We ran LAK on r2SCAN geometries on an O atom (bonded to 1 Ga and 2 Zn at 1.86 to 2.00 Å) in non-crystalline InGaZnO<sub>4</sub> (defect-free, melt-quenched sample 1) (remark: such values missed their lab check; a learned potential made the glass) and found that its nuclear quadrupole coupling constant C_Q of ¹⁷O is 4.00 MHz.